DFT results

TaHfSe3Te [P3m1], neutral missing selenium atom (site 3 of 3), 24-atom cell, μi = μi(pure element) by rVV10 => defect formation enthalpy ΔHf 3.28 eV
BeMgC [F-43m] by DD-PBE0 => calculated Eg 1.72 eV